Computed values

| Formula | Space group | Method | Ni–Ni nearest-neighbor distance [Å] | NN Y–Ni separation [Å] | NN Y–P separation [Å] |
|---|---|---|---|---|---|
| Ni$_6$PY$_{12}$ | Im$\bar{3}$ | DFT-r2SCAN | 2.40 | 2.62 | 3.44 |